{"formula": "Sn5Pb2Si3", "sg": "R3m, #160", "xc": "DFT (PBEsol)", "near-Fermi-level density of states (DOS, window half-width ≈ 0.2 eV) [states/eV per atom]": 0.339}
{"formula": "SrAgZnSi2", "sg": "I-4m2", "xc": "WC", "ΔHf [eV per atom]": -0.36}